hexagonal Mo$_{4}$GaGeC$_{2}$(11-20) surface in P-6m2, film 6.2 angstroms in thickness / r2SCAN meta-GGA / work function: 4.10 eV
tetragonal TaNb$_{2}$C$_{3}$(100) surface in P4/nmm, film 4.7 angstroms in thickness / SG4 / work function: 3.96 eV